First-principles data

formula	symmetry	method	surface energy [J/m2]
Ti₄(CN₂)N₄(100)	Immm	r²SCAN	0.85
Hf₃Ge₂As₄(101)	Pnma	r2SCAN+rVV10	1.37